First-principles data

Mg$_{2}$HgZnTe$_{3}$Se (Pm, No. 6) | PBEsol | K$_{0}$ 43 GPa
MgZrSb (P4/nmm, No. 129) | PET-OMAD-S (machine-learned potential) | K$_{0}$ 69 GPa
SrPtAl2Si (I4mm) | PBEsol | K$_{0}$ 93 GPa
Ru$_{3}$PdAl$_{4}$ (Im$\bar{3}$m, No. 229) | r2SCAN | K$_{0}$ 213 GPa
Hf$_{2}$Zr$_{2}$C (P$\bar{3}$m1, No. 164) | PBEsol | K$_{0}$ 122 GPa
Lu3SeP2 (Immm) | PBEsol | K$_{0}$ 96 GPa
Sr$_{2}$NiCuSb$_{2}$ (P$\bar{6}$m2, No. 187) | SevenNet-l3i5 (machine-learned potential) | K$_{0}$ 53 GPa
LuAgSe$_{2}$ (P2/m, No. 10) | PBEsol | K$_{0}$ 54 GPa
Y2AgSi (Fm-3m) | PET-OMAD-S (machine-learned potential) | K$_{0}$ 78 GPa
Nb$_{4}$Ta$_{3}$Mo$_{2}$ (P$\bar{3}$m1, No. 164) | MACE-MPA-0 (machine-learned potential) | K$_{0}$ 205 GPa
Ru4Al3Ga (Im-3m) | LDA | K$_{0}$ 236 GPa
LaPd$_{2}$As$_{2}$ (Fmmm, No. 69) | PET-OMAD-S (machine-learned potential) | K$_{0}$ 108 GPa
Ti$_{2}$MoPd (Fm$\bar{3}$m, No. 225) | r2SCAN | K$_{0}$ 185 GPa
Sn2Te5 (C2/m) | PET-MAD-S 1.6 (machine-learned potential) | K$_{0}$ 15 GPa
Ba$_{2}$MgSb$_{2}$ (Cmc2$_{1}$, No. 36) | PBEsol | K$_{0}$ 32 GPa
Sn$_{3}$GeSi$_{2}$ (Imm2, No. 44) | LDA | K$_{0}$ 62 GPa
ZrTa2W (P4/mmm) | PBEsol | K$_{0}$ 175 GPa
NiAgTe (F$\bar{4}$3m, No. 216) | PBEsol | K$_{0}$ 106 GPa
Mn$_{2}$FeNi (Pmm2, No. 25) | HSE06 | K$_{0}$ 309 GPa
Mg2BeHgZn2Te6 (C2, No. 5) | MACE-MPA-0 (machine-learned potential) | K$_{0}$ 41 GPa
KAuS (Cmcm) | PET-OMAD-S (machine-learned potential) | K$_{0}$ 15 GPa
Mg$_{2}$ZnN$_{2}$ (C2/m, No. 12) | PET-OMat-S (machine-learned potential) | K$_{0}$ 89 GPa
Sr2Au (Pnnm) | PET-MAD-S 1.6 (machine-learned potential) | K$_{0}$ 22 GPa
Cd$_{3}$Zn$_{2}$Te$_{5}$ (I$\bar{4}$m2, No. 119) | PET-OMAD-S (machine-learned potential) | K$_{0}$ 42 GPa
Mg$_{2}$ZrTiO$_{6}$ (C2/m, No. 12) | PBEsol | K$_{0}$ 191 GPa
NbFe$_{4}$Pd (F$\bar{4}$3m, No. 216) | MACE-MPA-0 (machine-learned potential) | K$_{0}$ 188 GPa
TiPt2Ge3 (Pm) | PET-OMat-S (machine-learned potential) | K$_{0}$ 101 GPa
In$_{3}$Ga$_{3}$As$_{2}$Sb$_{4}$ (Pmm2, No. 25) | PBEsol | K$_{0}$ 51 GPa
SrLi$_{6}$F$_{8}$ (R$\bar{3}$, No. 148) | PET-MAD-S 1.6 (machine-learned potential) | K$_{0}$ 59 GPa
MoNiSn (P6$_{3}$/mmc, No. 194) | PET-OMat-S (machine-learned potential) | K$_{0}$ 162 GPa
Au$_{6}$Sb$_{3}$TeSe$_{2}$ (Cm, No. 8) | r2SCAN | K$_{0}$ 64 GPa
BaRaSe$_{2}$ (Pmmm, No. 47), SL with (m, n) = (3, 3) | PBEsol | K$_{0}$ 39 GPa